- TiRhIn (P-62m): r²SCAN field gradient Vzz (Ti) 1.17 ×10²¹ V/m², field gradient's asymmetry (Ti) 0.97, quadrupole coupling size (Ti) 6.98 MHz, highest NQR line (Ti) 1.34 MHz, field gradient Vzz (In) 12.8 ×10²¹ V/m², field gradient's asymmetry (In) 0.37
- Ta3VIr4 (P2/m): r²SCAN field gradient Vzz (V) -4.04 ×10²¹ V/m², field gradient's asymmetry (V) 0.05, quadrupole coupling size (V) 5.08 MHz, highest NQR line (V) 1.09 MHz